Crystal & Case & Functional & Remark & Result \\
\hline
aqueous oxidation of the Si-H bond of Si(NH2)3-H (a cluster model of hydrogen-rich nitride or polysilazane) by H2O2 & 3 further explicit waters, etchant at 1 mol/L, multistep oxidation & DLPNO-CCSD(T)/CBS//B3LYP-D4 plus ωB97M-V/SMD solvation & this method missed its lab check & Gibbs energy of the reactant complex relative to the separated reactants (25 °C) 18.9 kJ/mol; Gibbs energy of the first intermediate relative to the separated reactants (adduct, 25 °C) -10.1 kJ/mol; Gibbs energy of the second transition state relative to the separated reactants (H transfer, 25 °C) 11.5 kJ/mol; Gibbs energy of the second intermediate relative to the separated reactants (adduct, 25 °C) 6.0 kJ/mol; Gibbs energy of the third transition state relative to the separated reactants (Si-O forms, 25 °C) 60.8 kJ/mol; Gibbs energy of the third intermediate relative to the separated reactants (adduct, 25 °C) 61.5 kJ/mol \\
tetragonal (P42/nmc) phase of Hf$_{0.5}$Zr$_{0.5}$O$_2$ doped with Ba on 6.25% of cation sites, with 3.12% of the O sites vacant for charge compensation & clamped to the polar phase's (111) plane at -2% biaxial strain, in its own lowest orientation, one quasi-random Hf15Zr15Ba2O62 cell & r2SCAN & not checked against measurements; the tetragonal cell is distorted, and is tetragonal only on average & computed band gap (counting any defect levels) 4.25 eV \\
the reaction SiHCl2* → SiCl2* + H* on Si/Ti-terminated C54-TiSi2(131) (axes a < b < c) & - & rev-vdW-DF2 & this method missed its lab check; the barrier may be too low, as DFT didn't follow the whole path & activation barrier from the adsorbed reactant 0.69 eV \\
additional phosphorus atom in the amorphous Ta$_2$N matrix & relaxed from the largest voids, mean over sites & r2SCAN & this method missed its lab check; a learned potential made the glass; the glass settled further at some sites; other atoms move most in some hops; single hops understate the barrier to diffusion & barrier of the easiest single hop 2.08 eV; solution energy at the easiest hop's saddle (against bulk P) 0.13 eV \\
Σ3 (112)[1-10] symmetric tilt grain boundary in CsCl-type NiAl & - & LAK + Landauer transport & the same calculation in r2SCAN missed its lab check on pure metals' clean boundaries & specific resistance 0.305 fΩ m²; mean electron reflection probability 24.2 %; Landauer conductance per area 0.7926 ×10¹⁵ S/m² \\
diamond cubic Si & complex of substitutional B and substitutional N, charge -1, spin 1/2, about C3v symmetry, nucleus: Si with 1 B at 2.01 Å and 3 Si at 2.36 to 2.38 Å, 2.01 Å from the atom with the most spin, mean of 3 alike & DD-PBE0 on HSE06 geometries & sensitive to the k-mesh & net spin on the atom (in its Voronoi cell) 0.016 electrons \\
the transition state of the gas-phase ligand exchange Mo(CH2CHCH2)Cp(CO)2 + Al(CH3)3 → Mo(CH2CHCH2)(CH3)(CO)2 + Al(CH3)2Cp & singlet path, step 1 of 2 & ωB97X-D3(BJ) & - & Al-C distance (bond that the reaction forms) 2.36 Å; Al-C Mayer bond order (bond that the reaction forms) 0.41 \\
monoclinic ZrO$_2$ & C in an interstitial position, charge +1, spin 1/2, about C1 symmetry, nucleus: O with 1 C at 1.40 Å and 3 Zr at 2.19 to 2.41 Å, 1.4 Å from the atom with the most spin & HSE06 & this charge is never the stable one & principal ¹⁷O hyperfine value (smallest in size) -0.72 MHz; principal ¹⁷O hyperfine value (middle in size) -2.16 MHz; principal ¹⁷O hyperfine value (largest in size) -47.8 MHz; core-polarization part of the isotropic ¹⁷O hyperfine coupling 10.8 MHz \\
reaction Ru(acac)2(CO)2(g) + SiH3CH3(g) → RuSi(s) + 7/5 CH2CCCCH2(g) + 6 CO(g) + 36/5 H2(g) & acac: acetylacetonate & RPBE//rev-vdW-DF2 & this method missed its lab check, putting depositions too far uphill & electronic reaction energy 11.49 eV; reaction free energy with each gas at 1 bar (200 °C) 1.18 eV; reaction free energy with each gas at 1 bar (300 °C) -0.59 eV; reaction free energy with each gas at 1 bar (400 °C) -2.37 eV \\
clean W(110) & reaction Mo(CO)6 → Mo(CO)5* + CO* at a full inhibitor layer of acetylacetone (enol) (bound by Hacac → C5H7O2* + ½ H2; 2.7 per nm²), 1.48 nm² cell & optB88-vdW//r²SCAN+rVV10 & not checked against measurements; from a constrained structure, not a true saddle; other bonds change too; the inhibitors move aside, over an unknown barrier; the top may be a constrained point on the way into the layer & transition-state energy (relative to the separated reactants) 1.99 eV; shift of the transition-state energy by the inhibitor (inhibited less uninhibited surface, each at its best site) 6.50 eV \\
Ni in place of one Si atom in the top plane of the Ni/Si-terminated NiSi(111) surface & axes b < a < c, Ni relaxes off the site & rev-vdW-DF2 & a host atom moved far off its site & height of Ni above the clean surface's top atoms -0.93 Å; displacement of Ni from the lattice site 1.20 Å; distance from Ni to the nearest Si 2.22 Å; distance from Ni to the nearest Ni 2.40 Å; Bader charge of Ni -0.34 e; largest displacement of a host atom 1.48 Å \\
SiH3(NEt2) adsorbed on α-cristobalite SiO2(101) with 4.9 single silanols per nm² & coverage 0.61 per nm², intact & r²SCAN+rVV10 & - & deformation energy of the surface 0.18 eV; deformation energy of the adsorbate 0.05 eV; interaction energy of the deformed adsorbate and surface -1.07 eV; nonlocal dispersion term of the adsorption energy -0.35 eV \\